{"compound": "Mn2PAs", "space_group": "Pmn2_1", "method": "GGA-PBEsol", "unit cell dimension a [Å]": 3.231, "cell parameter along the b axis [Å]": 5.300, "lattice constant c [Å]": 5.874, "volumetric mass density [g/cm³]": 7.125, "mean NN distance [Å]": 2.285, "minimum distance from As to its nearest neighbors [Å]": 2.336}